Calculated properties

Calculations on interstitial C near the SiO2 interfaces with the +c and −c polar faces of 4H-SiC (interface model 3) (1.9 Å into 4H-SiC from interface 1, Si face (0001) of 4H-SiC against SiO2, bonded to 1 C + 2 Si at charge +2 and to 4 Si at charge -2) with hybrid DFT (HSE06) (remark: one site in one model; shallow levels aren't counted; the defect moves or rebonds away from this site; its depth differs with its charge) yield a favored charge state with the Fermi energy at the 4H-SiC VBM of 2 e and a lowest-formation-energy charge state at the 4H-SiC conduction band minimum of -2 e.